crystal & symmetry & functional & effective mass of holes in the b direction [m_0] & hole effective mass at 6° from the c axis [m_0] & m$_{h}$* (6° from a*) [m_0] \\
\hline
BaPPd & P2$_{1}$/c & r2SCAN+rVV10 & 0.13 & 0.21 & 2.5 \\